DFT results

When the aqueous conversion of [VO(C2H3O2)(OH)2(H2O)] (distorted octahedral, singlet, ligand bound by 2 carboxyl O) to [VO2(C2H3O2)(H2O)] (trigonal bipyramidal, singlet, ligand bound by 2 carboxyl O) (balanced by liquid water; ligand, in any protonation state: acetate) is calculated with r2SCAN-D4/SMD//B3LYP-D4 with no outer waters (remark: not checked against measurements), the standard Gibbs energy change at 25 °C is 13.4 kJ/mol.
We ran rev-vdW-DF2 on Mo(HI)NI2/β-Mo2N(001) (mixed Mo/N termination) (remark: some starts fell apart, so it may be short-lived) and found that its shortest bond from adsorbate Mo to surface Mo is 2.37 Å, its shortest bond from adsorbate I to surface Mo is 2.87 Å, its shortest bond from adsorbate N to surface Mo is 1.93 Å, its longest Mo-I bond length within the adsorbate is 3.16 Å, its I-H bond length within the adsorbate is 1.75 Å and its Mo-N bond length within the adsorbate is 1.85 Å.
When ZnO (wurtzite), Mg content 66.7% of cation sites ((0001) film, equibiaxial strain -2%, one SQS realization (Mg32Zn16O48), lowest unconstrained path found for polarization switching in 48 f.u.) is calculated with HSE06 on r2SCAN+rVV10 geometries, the calculated band gap (at the transition state) is 4.17 eV.
When an isolated slab with 8 metal-atom layers built from bulk P21/c HfO2 in the (-101) orientation (H2O coverage of 3 per 35 Å² on each side) is calculated with PBEsol on r2SCAN+rVV10 geometries (remark: not checked against measurements), the energy relative to the bulk monoclinic (P21/c) phase and free H2O at 0 K is -95.8 meV per cation.
We ran HSE06 on a Mg interstitial (Mg_i) in wurtzite indium(III) nitride and found that its distance from the Mg atom to its nearest neighbour, N (charge +2) is 2.10 Å.
When the initial uptake of tricarbonyl(trimethylenemethane)ruthenium after the inhibitor butylphosphonic acid (100 Pa; a layer with a one-molecule gap in each cell wherever it stays) on H-terminated Si(100)-(2×1) (one H per dimer atom) vs. a-SiO2 (4.1 OH/nm²) (precursor supplied at 10 Pa) is calculated with transition-state theory on rev-vdW-DF2//r2SCAN+rVV10 (no better than guessing on published processes) (remark: this method missed its lab check on sticking probabilities; first steps on ideal surfaces, not a film's selectivity; one patch of a glass that a learned potential made; the reference surface relaxed to a lower form; the slab has a lower form; this approach missed its lab check on selectivity; uptake on H-terminated Si is rough; uptake on SiO2 may be too high), the log10 of the uptake rate on H-terminated Si over that on SiO2 (150 °C) is 1.6 and the log10 of the uptake rate on H-terminated Si over that on SiO2 (250 °C) is 1.8.
We ran ωB97M-V/SMD//B3LYP-D4 on the splitting of the Si–Si bond of the SiGe model cluster SiH(GeH3)(SiH3)-SiH3 in water with HF2⁻ as the etching species (3 extra explicit H2O, [etchant] = 1 M, associative pathway) (remark: this method missed its lab check) and found that its Gibbs energy of the reactant complex relative to the separated reactants (25 °C) is 30.9 kJ/mol, its Gibbs energy of the first transition state relative to the separated reactants (Si-F forms, 25 °C) is 62.6 kJ/mol, its Gibbs energy of the intermediate relative to the separated reactants (adduct, 25 °C) is 57.2 kJ/mol, its Gibbs energy of the second transition state relative to the separated reactants (Si-Si breaks and 2 H transfers, 25 °C) is 121.2 kJ/mol and its Gibbs energy of the product complex relative to the separated reactants (25 °C) is -52.4 kJ/mol.
We ran r2SCAN on a C interstitial (C_i) in hexagonal moly disilicide (remark: this charge state isn't settled; may be far off, from a poor partition) and found that its Bader charge of the C atom (defect charge +2) is -2.29 e.
We ran r2SCAN+rVV10 on trimethyl(pyrrolidino)silane adsorbed on bare Ru(0001) (molecular adsorption, coverage 0.99 nm⁻²) and found that its shortest bond from adsorbate N to surface Ru is 2.41 Å, its largest change in Si-N bond length on adsorption is 0.082 Å, its largest change in C-N bond length on adsorption is 0.043 Å and its largest change in C-H bond length on adsorption is 0.017 Å.
We ran LAK on r2SCAN geometries on a Ga atom (neighbours O at 1.80, 1.87, 1.88 and 2.01 Å; nearest metal Ga at 3.13 Å; 3.59 Å from the defect) at an O vacancy (charge +1; the missing O was bonded to 3 Ga; nearest metals Ga at 1.8 Å, Ga at 2.0 Å, Ga at 2.2 Å, Zn at 2.9 Å and Ga at 2.9 Å) in In-Ga-Zn oxide (amorphous, 1:4:1 metal atomic ratio) (remark: a learned potential made the glass; it may ionize in a larger cell; this form is never the stable one in HSE06) and found that its net s spin on the atom (in its PAW sphere) is 0.005 electrons, its net p spin on the atom (in its PAW sphere) is 0.002 electrons and its net d spin on the atom (in its PAW sphere) is 0.000 electrons.
When a surface O atom (bonded to H, and to C of the adsorbate; accepting an H bond from O, donating an H bond to O; 0.7 Å above the adsorbate-free surface's top heavy atom) beside reacted CF2 (turned into CHF2O (with OH from the slab, on Si)) on OH-terminated α-quartz SiO2(0001) with 9.7 OH nm⁻² as geminal silanols (surface coverage 0.70 nm⁻²) is calculated with HSE06 ΔSCF on r2SCAN+rVV10 geometries (remark: its lab check passed, but had no case like this; other products may be lower), the core-level O 1s binding energy (from the vacuum level of the adsorbate-free surface, calibrated to one measured line) is 539.11 eV and the core-level O 1s binding-energy shift (relative to the substrate's own line) is 1.13 eV.
When a defect pair of a C-on-N substitution and a B-on-Si substitution (C_N–B_Si) in beta-trisilicon tetranitride (charge +1, C1 symmetry, local vibrational mode: the highest of 3) is calculated with HSE06 at r2SCAN's lattice (remark: may lie within the host's longitudinal optical band), the harmonic wavenumber is 1178 cm-1.
We ran r2SCAN-D4//ωB97X-D3(BJ) on gaseous SnMe3(Me-amd) (name: (N,N'-dimethylacetamidinato)trimethyltin) (remark: not checked against measurements; the ion is at best metastable) and found that its adiabatic electron affinity (the anion is rearranged) is -0.21 eV and its anion vertical detachment energy (the anion is rearranged) is 1.48 eV.
We ran RPBE//rev-vdW-DF2 on NH2* on Ni-terminated δ-Ni2Si(100) (b < a < c) (surface cell area 1.05 nm²) (remark: not checked against measurements) and found that its mean formation energy per adsorbate (1.0 per nm², against NH3(g) and H2(g)) is -0.32 eV, its mean formation energy per adsorbate (3.8 per nm², against NH3(g) and H2(g)) is -0.15 eV, its mean formation energy per adsorbate (5.7 per nm², against NH3(g) and H2(g)) is -0.03 eV, its mean formation energy per adsorbate (7.6 per nm², against NH3(g) and H2(g)) is 0.08 eV and its mean formation energy per adsorbate (9.6 per nm², against NH3(g) and H2(g)) is 0.28 eV.
When monoclinic BaPd2Bi2 (space group No. 11) (DFT-r2SCAN optimised structure, b0 < a0 < c0) is calculated with LAK + Boltzmann transport with a constant mean free path (remark: not checked against measurements; without dispersion, so weakly bound layers or chains may lie too far apart), the transverse orbital magnetoresistance Δρ/ρ (averaged over three axes, with field times mean free path at 100 T nm) is 3.4 %, the transverse orbital magnetoresistance Δρ/ρ (averaged over three axes, with field times mean free path at 1000 T nm) is 65 %, the longitudinal orbital magnetoresistance Δρ/ρ (averaged over three axes, with field times mean free path at 100 T nm) is 1.7 % and the longitudinal orbital magnetoresistance Δρ/ρ (averaged over three axes, with field times mean free path at 1000 T nm) is 23 %.
When an O atom (neighbours Zn at 2.10 Å (which has 4 O), In at 2.11 Å (4 O), In at 2.28 Å (5 O), In at 2.42 Å (5 O); 2.45 Å from the defect) at an O vacancy (charge 0; the missing O was bonded to 3 In; nearest metals In at 1.7 Å, In at 1.8 Å, In at 2.1 Å, Zn at 3.1 Å and In at 3.2 Å) in amorphous InGaZnO4 is calculated with r2SCAN with a full core hole (remark: such values missed their lab check; a learned potential made the glass), the shift of the onset of the O K-edge absorption (relative to the same atom without the defect) is -0.43 eV and the shift of the centroid of the O K-edge absorption (relative to the same atom without the defect) is -0.46 eV.
We ran scalar-relativistic r2SCAN on an isolated pair of neutral Cs and W atoms (lowest electronic state found, spin-unrestricted) and found that its expectation value of S² (0.9 Å apart) is 0.76, its expectation value of S² (1 Å apart) is 0.76, its expectation value of S² (1.1 Å apart) is 0.76, its expectation value of S² (1.2 Å apart) is 3.76, its expectation value of S² (1.3 Å apart) is 3.77 and its expectation value of S² (1.4 Å apart) is 3.76.
When gaseous HfH2Cl⁺ (singlet, cation of: chlorodihydridohafnium) is calculated with ωB97X-D3(BJ), the Hirshfeld charge on the Hf atom is 1.20 e, the Hirshfeld charge on each H atom is -0.10 e and the Hirshfeld charge on the Cl atom is 0.00 e.
When an O atom (bonded to C, and to W of the surface) of intact adsorbed Mo(CO)6 on adsorbate-free W(110) (surface coverage 0.88 nm⁻²) is calculated with r2SCAN ΔSCF on r2SCAN+rVV10 geometries (remark: its lab check passed, but had no case like this; at best metastable, as a reacted form is lower), the core-level O 1s binding energy (from the Fermi level, calibrated to one measured line) is 530.60 eV.
We ran a collision-limit estimate on PBE0-D3(BJ) on the gas-phase reaction AlEtCl2 → AlCl2 + Et (remark: not checked against measurements) and found that its log10 of an upper bound on the high-pressure rate constant in s⁻¹ (200 °C) is -15.0, its log10 of an upper bound on the high-pressure rate constant in s⁻¹ (300 °C) is -9.0 and its log10 of an upper bound on the high-pressure rate constant in s⁻¹ (400 °C) is -4.8.
When HCO(a) → CO(a) + H(a) on the Co(0001) facet is calculated with rev-vdW-DF2 (remark: not checked against measurements), the reaction energy (each species adsorbed separately) is -1.08 eV.
When loss of one Cl atom from adsorbed Al(C2H5)3Cl to the surface, forming Al(C2H5)3* and Cl*, on Al-terminated Al3Ta(110) is calculated with rev-vdW-DF2 (remark: the barrier may be too low, as DFT didn't follow the whole path), the Al-Cl distance in the transition state (breaking bond) is 3.37 Å, the magnitude of the transition state's imaginary frequency (rigid slab) is 32 cm-1, the net Bader charge on the adsorbate in the transition state is -0.94 e and the zero-point correction to the forward barrier is -0.01 eV.
When the reaction RhF5* → RhF4* + F* on Rh(111) is calculated with harmonic transition-state theory on RPBE//rev-vdW-DF2, the log10 of the forward rate constant in s⁻¹ (200 °C) is 9.0, the log10 of the forward rate constant in s⁻¹ (300 °C) is 9.8, the log10 of the forward rate constant in s⁻¹ (400 °C) is 10.4 and the log10 of the backward rate constant in s⁻¹ (300 °C, per site at unit coverages) is 4.4.
When Mg-doped polar orthorhombic ZrO2 (Pca2₁) with Mg on 3.12% of cation sites and charge-compensating vacancies on 1.56% of O sites ((111) epitaxial film, -2% biaxial strain, alloy modeled by one Zr31MgO63 SQS) is calculated with r2SCAN+rVV10, the density is 6.038 g/cm³ and the effective polar phonon frequency is 313 cm-1.
When the formation of trigonal-bipyramidal [SiF5]⁻(aq) from octahedral [SiF5(H2O)]⁻(aq) (both singlets) (liquid water as the balancing species) is calculated with ωB97M-V/SMD//B3LYP-D4 with no outer waters (remark: not checked against measurements), the standard Gibbs energy change at 25 °C is -6.5 kJ/mol.
We ran rev-vdW-DF2 on the SiCl2OCH(CH3)2(a) → SiClOCH(CH3)2(a) + Cl(a) step on the C49-TiSi2(021) slab terminated by Si (bulk cell with a < c < b) (remark: the barrier may be too low, as DFT didn't follow the whole path) and found that its Si-Cl distance in the transition state (breaking bond) is 2.62 Å, its magnitude of the transition state's imaginary frequency (rigid slab) is 114 cm-1, its net Bader charge on the adsorbate in the transition state is -0.89 e and its zero-point correction to the forward barrier is -0.05 eV.
When an In atom (neighbours O at 2.07, 2.12, 2.24, 2.25, 2.28 and 2.34 Å; nearest metal Zn at 3.00 Å; 3.44 Å from the defect) at interstitial H (charge 0; as H on metal; nearest metals Zn at 1.7 Å, Zn at 1.7 Å, Zn at 2.6 Å, Zn at 2.8 Å and Zn at 3.1 Å) in In-Ga-Zn oxide (amorphous, 2:1:3 metal atomic ratio) is calculated with r2SCAN (remark: a learned potential made the glass; this method's Ga and In couplings were 30 to 70% too small in two measured radicals; the isotropic part lacks core polarization; this form is never the stable one in HSE06), the isotropic ¹¹⁵In hyperfine coupling is -31.7 MHz, the principal ¹¹⁵In hyperfine value (smallest in size) is -30.9 MHz, the principal ¹¹⁵In hyperfine value (middle in size) is -31.8 MHz and the principal ¹¹⁵In hyperfine value (largest in size) is -32.4 MHz.
When gaseous Ti(CH3CH(CH3)O)Br3 is calculated with ωB97X-D3(BJ), the dipole moment is 4.29 D.
When N on Al's site in wurtzite AlN (space group P63mc) (charge -1, spin 1/2, about Cs symmetry, nucleus: Al with 4 N at 1.87 to 1.95 Å, 2.33 Å from the atom with the most spin, mean of 2 alike) is calculated with r2SCAN on HSE06 geometries (remark: the isotropic part lacks core polarization), the isotropic ²⁷Al hyperfine coupling a is 14.7 MHz and the axial ²⁷Al hyperfine coupling b (A∥ = a + 2b) is 1.76 MHz.
When layered hexagonal GaN alloyed with Er (50% of the cation sublattice), flat layers imposed (fully relaxed Ga24Er24N48 supercell, one special quasi-random structure) is calculated with PBEsol (remark: not checked against measurements), the energy relative to the wurtzite phase is 124.6 meV per formula unit.
When AlN (wurtzite), Yb content 25% of cation sites (fully relaxed Al36Yb12N48 supercell, one special quasi-random structure) is calculated with PBEsol (remark: the same calculation in r2SCAN+rVV10 missed its lab check), the optical permittivity perpendicular to c is 5.27 and the optical permittivity along c is 5.46.
When cyclo[C(CH2)CHCHCHCH] adsorbed on Ir(111) is calculated with RPBE//rev-vdW-DF2 (remark: the same calculation in rev-vdW-DF2 missed its lab check), the adsorption energy (negative if bound) is -1.94 eV and the formation energy (against CH4(g) and H2(g)) is 6.49 eV.